Computed values

Within DFT-PBEsol, Hf3AlC2 in P63/mmc (on the lattice of Ti3AlC2) is found to have a bulk modulus B of 326 GPa.

cubic antiperovskite Ca3NAs (at the lattice parameters of Ca3NP) was studied in SevenNet-0 (machine-learned potential), where its wavenumber of the lowest-lying optical phonon at the Brillouin zone centre (negative if imaginary) equals 92.14 1/cm.

PtSSe in C2/m (under biaxial strain of -0.8% in the (001) plane) was studied in r2SCAN+rVV10 (remark: doubtful), where its DOS within ~0.2 eV of EF equals 0.111 states/eV per atom.

Within EAM (force field), Co2PdNi in Pmmm is found to have a bulk modulus B of 166 GPa.